LAK on r2SCAN geometries run on low-density amorphous InGaZnO4 (5.24 g/cm³), Ga atom (bonded to 4 O at 1.79 to 1.89 Å), melt-quench model no. 4, without defects (remark: such values missed their lab check; a learned potential made the glass) finished: ⁷¹Ga quadrupole coupling constant (C_Q) = 15.6 MHz